Computed values

Within r²SCAN, Pd5Fe2 (space group C2/c, No. 15) is found to have a bulk elastic modulus of 174 GPa. ReSr3H7 (space group P63/mmc, No. 194) was studied in r2SCAN with spin–orbit coupling, where its valence-band spin-splitting energy equals 0.00 meV, its valence-band spin-splitting strength α_v equals 0.00 eV Å, its SOC-induced conduction-band spin splitting equals 0.00 meV and its SOC-induced spin-splitting parameter α (conduction band) equals 0.00 eV Å. SnCo2La2Si (space group P4mm, No. 99) was studied in r²SCAN, where its elastic constant C11 equals 125 GPa, its elastic constant C12 equals 21.1 GPa, its elastic constant C13 equals 34.6 GPa, its elastic constant C33 equals 98.4 GPa, its elastic constant C44 equals 19.7 GPa and its elastic constant C66 equals 61.7 GPa. PdMgEu (space group Pnma, No. 62) was studied in r²SCAN, where its ε′(633 nm) equals -7.3 and its dielectric loss factor ε″ at 633 nm wavelength equals 14. Within r2SCAN+rVV10, RbVH2Cl8 (space group P-1) is found to have a heat of formation of -1.25 eV/atom. Mg3InAl (space group Pnma) was studied in r²SCAN, where its bulk elastic modulus equals 50 GPa. Within r2SCAN+U+rVV10, Tutton salt Tl2Mn(SO4)2·6H2O is found to have a number of 1s electrons per hydrogen atom in filled states of 0.4, a barycentre of the filled part of the H 1s band referenced to the valence band edge E_v of -8.33 eV, a number of 3p electrons per sulfur atom in filled states of 1.2, a barycentre of the filled part of the S 3p band referenced to the valence band edge E_v of -7.21 eV, a number of 2p electrons per oxygen atom in filled states of 5.0 and a barycentre of the filled part of the O 2p band referenced to the valence band edge E_v of -4.54 eV. LaRhCuAl5 (space group Imm2) was studied in r²SCAN, where its atomic volume equals 17.9 Å³ per atom. Within r2SCAN+rVV10, Ni2NbTeSe (space group Pnma, No. 62) is found to have a reflection dip wavelength λ_dip of 520 nm and a reflectance R(λ_dip) of 43 %. Cs3CdH5 (space group I4/mcm) was studied in r2SCAN shifted to the HSE06 gap, where its refractive index at 589 nm (E ⊥ c) equals 1.80 and its refractive index along the c axis at 589 nm equals 1.82. NaFeCl3 (space group P21/m) was studied in r2SCAN+U+rVV10, where its distance between the nearest iron and chlorine atoms equals 2.37 Å and its distance between the nearest sodium and chlorine atoms equals 2.67 Å. Within r2SCAN+rVV10, AcEuS2 (space group P4/mmm, No. 123) is found to have a number of 5d electrons per europium atom in filled states of 1.5, a number of 4f electrons per europium atom in filled states of 6.9, a barycentre of the filled part of the Eu 4f band referenced to the Fermi energy of -0.67 eV, a number of 6d electrons per actinium atom in filled states of 2.1, a number of 5f electrons per actinium atom in filled states of 0.4 and a barycentre of the filled part of the Ac 5f band referenced to the Fermi energy of -4.11 eV. Within r²SCAN, hcp Pb (space group P63/mmc) is found to have a σ_abs/V for a small spherical nanoparticle in water at λ = 400–700 nm of 8.9 μm²/μm³ and a σ_abs/V for a small spherical nanoparticle in water at λ = 700–1350 nm of 2.9 μm²/μm³. Cr2MgAgO8 (space group C2/m, No. 12) was studied in r²SCAN, where its distance between the nearest chromium and oxygen atoms equals 1.59 Å, its distance between the nearest magnesium and oxygen atoms equals 2.07 Å and its distance between the nearest silver and oxygen atoms equals 2.17 Å. ScZr7 (space group Fm-3m) was studied in r²SCAN, where its heat of formation equals 0.07 eV/atom. Al6Pd5La3 (space group Pmmn, No. 59) was studied in r²SCAN, where its number of 3p electrons per aluminum atom in filled states equals 2.1 and its barycentre of the filled part of the Al 3p band referenced to the Fermi energy equals -2.87 eV.